DFT results

We ran GGA-PBE on hexagonal TaSiC2 (space group #186) and found that its electronic density of states near the Fermi level (within about 0.2 eV) is 0.344 states/eV per atom.